[r2SCAN] Pd3Ag4Bi (space group I4/mmm): electrons per atom (filled shells, Bi 6p) = 3.4, band centre from the Fermi level (filled shells, Bi 6p) = -3.71 eV
[r2SCAN] Ba2SnTaO6 (space group I4/m): electrons per atom (filled shells, Ta 5d) = 2.4, band centre from the Fermi level (filled shells, Ta 5d) = -6.59 eV, electrons per atom (filled shells, O 2p) = 5.0, band centre from the Fermi level (filled shells, O 2p) = -5.23 eV
[r2SCAN] Ni3RuB2 (space group C2/m): electrons per atom (filled shells, Ni 3d) = 8.8, band centre from the Fermi level (filled shells, Ni 3d) = -2.29 eV, electrons per atom (filled shells, Ru 4d) = 7.2, band centre from the Fermi level (filled shells, Ru 4d) = -3.27 eV, electrons per atom (filled shells, B 2p) = 2.6, band centre from the Fermi level (filled shells, B 2p) = -5.03 eV
[r2SCAN] MgAg2Au2Ga (space group Pmc21): electrons per atom (filled shells, Ag 4d) = 9.9, band centre from the Fermi level (filled shells, Ag 4d) = -4.69 eV, electrons per atom (filled shells, Au 5d) = 9.7, band centre from the Fermi level (filled shells, Au 5d) = -5.04 eV, electrons per atom (filled shells, Ga 4s) = 1.5, band centre from the Fermi level (filled shells, Ga 4s) = -6.84 eV
[r2SCAN] Pt3Zn2Ga (space group P-3m1): electrons per atom (filled shells, Ga 4p) = 2.6, band centre from the Fermi level (filled shells, Ga 4p) = -4.93 eV
[r2SCAN] CrPd6Sb (space group P4/mmm): electrons per atom (filled shells, Sb 5p) = 3.0, band centre from the Fermi level (filled shells, Sb 5p) = -4.93 eV
[r²SCAN+rVV10] Th6PdSb2 (space group P-62m): electrons per atom (filled shells, Th 6d) = 2.9, band centre from the Fermi level (filled shells, Th 6d) = -1.84 eV, electrons per atom (filled shells, Th 5f) = 0.4, band centre from the Fermi level (filled shells, Th 5f) = -1.29 eV, electrons per atom (filled shells, Pd 4d) = 9.0, band centre from the Fermi level (filled shells, Pd 4d) = -4.13 eV
[r2SCAN] LaY2Ga (space group P4/mmm): electrons per atom (filled shells, Ga 4s) = 1.2, band centre from the Fermi level (filled shells, Ga 4s) = -6.33 eV, electrons per atom (filled shells, Ga 4p) = 2.3, band centre from the Fermi level (filled shells, Ga 4p) = -1.85 eV